First-principles data

At the DFT-PBEsol level, vanadium tantalum oxide (VTaO4) [F222] shows a mean atomic volume of 12.1 Å^3/atom.
According to AM05, Pb6Zn2Se3Te5 [Amm2] has a mean atomic volume of 30.3 Å^3/atom.